{"formula": "Ba3Sc2Cu2O5Te2", "sg": "I4/mmm", "xc": "DFT-HSE06", "lowest optical-branch frequency at the BZ center (negative for an imaginary mode) [1/cm]": 30.66}
{"formula": "Ag2ZnPbS4", "sg": "I-4", "case": "-0.5% biaxial strain in the (001) plane", "xc": "DFT-r2SCAN", "lowest optical-branch frequency at the BZ center (negative for an imaginary mode) [1/cm]": 30.62}
{"formula": "Cd2Ag3", "sg": "Immm", "case": "-4.5% strain along [001], no Poisson relaxation", "xc": "DFT-PBEsol", "lowest optical-branch frequency at the BZ center (negative for an imaginary mode) [1/cm]": 57.81}
{"formula": "cubic cesium cadmium chloride", "sg": "Pm-3m", "case": "ε_biax = +3% in the (001) plane", "xc": "BLYP", "lowest optical-branch frequency at the BZ center (negative for an imaginary mode) [1/cm]": -26.38}